* Fm-3m CaF2(111) on R-3m GeSb2Te4(0001): r2SCAN+rVV10 with HSE06 band edges (remark: this method missed its lab check) E_c(CaF2) - E_c(GeSb2Te4) 3.79 eV
* Zn2PtMg3Y3 (space group P-62m): r2SCAN yttrium electric field gradient (EFG) asymmetry parameter 0.19